Calculated properties

CH$_2$NH$_2$* dissociation to CHNH$_2$* + H* at the (10$\bar{1}$5) surface of ruthenium
functional: harmonic transition-state theory on RPBE//rev-vdW-DF2
log10(k$_f$/s⁻¹) at 200 °C: 6.8
log10(k$_f$/s⁻¹) at 300 °C: 7.9
log10(k$_f$/s⁻¹) at 400 °C: 8.7
300 °C reverse rate constant per site at unit coverages, log10(k/s⁻¹): 7.5

the gas-phase ion-pair formation e⁻ + Y(vinyl)Cl2 → Y(vinyl)Cl⁺ + Cl⁻ + e⁻
functional: r2SCAN-D4//ωB97X-D3(BJ)
remark: not checked against measurements
thermochemical reaction threshold ΔE(0 K): 7.70 eV

otherwise H-covered Si(110), band of the antisymmetric Ge-H stretch of GeH3 bonded to Si (one mode per cell) at the reacting site before the step GeH3* → GeH* + H2(g) (at two bonded surface atoms (Si-GeH3 and Si-H)), 1.3 nm² cell
functional: rev-vdW-DF2
remark: not checked against measurements
per-cell infrared absorption intensity for light polarized normal to the surface: 0.0 km/mol

Ni(CH3C(O)CHC(CH2)O)(acac) adsorbed on Ni(111), acac: acetylacetonate
functional: optB88-vdW//rev-vdW-DF2
remark: the same calculation in rev-vdW-DF2 missed its lab check
formation energy referenced to solid Ni and gas-phase CH$_4$, H$_2$O and H$_2$: 8.82 eV

gaseous Ge(CH2SiMe3)Cl3, name: trichloro(trimethylsilylmethyl)germane
functional: ωB97M-V without VV10//ωB97X-D3(BJ)
permanent dipole moment: 3.33 D

low-density a-SiO$_2$, one He atom, lowest-energy interstitial site of one cell, centre 3.11 Å from the nearest pristine host atom, shortest contact with the host He···O 3.12 Å
functional: PBE0-D3(BJ) on r2SCAN+rVV10 geometries
remark: not checked against measurements; the glass is a bond-switching model
solution energy (relative to the free gas, negative if bound): -0.05 eV

SiCl$_4$/TiSi(210) (Si termination, lattice parameters b < c < a)
functional: rev-vdW-DF2
zero-point energy change on adsorption (ΔZPE): 0.02 eV
total net Bader charge summed over the adsorbate atoms: -0.10 e
Δφ on adsorption at 0.97 nm² per adsorbate: -0.41 eV
highest harmonic wavenumber of the adsorbate: 591 cm⁻¹

the gas-phase dissociation TaF2(NH2) → TaF(NH2) + F
functional: r2SCAN-D4//ωB97X-D3(BJ)
remark: not checked against measurements; a ground state's spin is unsure
energy required to break the bond at T = 0 K: 6.51 eV

monoclinic gallium sesquioxide, N replacing O neighboring a vacancy on the O sublattice (NO–VO), charge +2, spin 1/2, on the O site with 4 Ga at a mean 2.01 Å and the O site with 3 Ga at a mean 1.87 Å, about C1 symmetry, nucleus: N with 3 Ga at 1.89 to 1.93 Å, part of the defect and with the most spin
functional: hybrid DFT (HSE06)
smallest-magnitude principal value of the ¹⁴N hyperfine tensor: -3.76 MHz
nitrogen-14 hyperfine interaction tensor eigenvalue with the middle absolute value: -4.13 MHz
principal ¹⁴N hyperfine coupling constant of largest magnitude: 120 MHz
part of the ¹⁴N hyperfine constant a$_{iso}$ due to core-electron spin polarization: -42.0 MHz

fcc niobium dihydride, crystal structure from r2SCAN
functional: hybrid DFT (HSE06)
specific Sharvin conductance, (001) plane: 0.960 ×10¹⁵ S/m²
specific Sharvin conductance, (110) plane: 0.923 ×10¹⁵ S/m²
specific Sharvin conductance, (111) plane: 0.913 ×10¹⁵ S/m²

CFO* dissociation to CF* + O* at the (111) surface of iridium
functional: harmonic transition-state theory on r2SCAN+rVV10//rev-vdW-DF2
remark: the same calculation in rev-vdW-DF2 missed its lab check on barriers
log10(k$_f$/s⁻¹) at 200 °C: -6.8
log10(k$_f$/s⁻¹) at 300 °C: -3.4
log10(k$_f$/s⁻¹) at 400 °C: -1.0
300 °C reverse rate constant per site at unit coverages, log10(k/s⁻¹): -3.2

vacant O site in amorphous InGaZnO$_4$ (270 K/ps quench), N = 168 atoms, sample 4
functional: DD-PBE0 + transition-state theory with r2SCAN prefactors
remark: a learned potential made the glass; not checked against measurements; corrected for the glass's own relaxation
log10 D (cm²/s) at 100 °C, q = +2: -26.0
log10 D (cm²/s) at 200 °C, q = +2: -20.8
log10 D (cm²/s) at 300 °C, q = +2: -17.4
log10 D (cm²/s) at 400 °C, q = +2: -15.0

MoO$_2$I$_2$(ads) on Si-terminated MoSi$_2$(112), tetragonal phase
functional: optB88-vdW//rev-vdW-DF2
remark: the same calculation in rev-vdW-DF2 missed its lab check on binding energies; the surface itself rearranges; some starts fell apart, so it may be short-lived
adsorption free energy in the harmonic approximation at 200 °C and 10 Pa: -1.81 eV
adsorption free energy in the harmonic approximation at 300 °C and 10 Pa: -1.51 eV
adsorption free energy in the harmonic approximation at 400 °C and 10 Pa: -1.22 eV

La substituting for Hf paired with an O vacancy at the 180° domain wall on (100) in polar orthorhombic (Pca2₁) Hf$_{0.5}$Zr$_{0.5}$O$_2$, cation layers stacked alternately along c, same tetragonal pattern and aligned polar layers across the wall, defect (q = +1) on nonpolar parent sites (0, 0, 0) and (0.25, -0.25, -0.25), O site of coordination number 3, one defect for every 51 Å² of wall
functional: HSE06 on r2SCAN+rVV10 geometries
remark: not checked against measurements; uncorrected for its images' field, which can attract the wall
abs(E$_{domain}$ 1 − E$_{domain}$ 2) of the defect: 0.669 eV

a 3-atom Mo cluster on Rh(111), lowest flat-lying form
functional: DFT (PBEsol)
smallest Mo-Mo separation within the cluster: 2.42 angstrom
distance to the nearest surface Rh atom: 2.48 angstrom
Bader charge transfer from the cluster to the support (positive when the cluster loses electrons): 1.29 e
Σm_Hirshfeld over the cluster atoms (spin only): 0.0 Bohr magnetons
cluster adhesion energy referenced to the unrelaxed gas-phase cluster in its supported shape (positive means bound): 11.82 eV

CH$_2$NCCH adsorbed on the Ni/Si termination of NiSi(111)
functional: rev-vdW-DF2
zero-point energy change on adsorption (ΔZPE): 0.09 eV
total net Bader charge summed over the adsorbate atoms: -2.58 e
Δφ on adsorption at 1.16 nm² per adsorbate: -0.32 eV
highest harmonic wavenumber of the adsorbate: 3006 cm⁻¹